Calculated properties

r²SCAN+rVV10 gives the ligand transfer F* + AlCl2(CH3) → Cl* + AlFCl(CH3), which hands Cl to a top Zr atom (originally bonded to 6 F) on β-ZrF4(100) (1.54 nm² cell) a d(Cl–Zr) of the new bond in the product of 2.32 angstrom.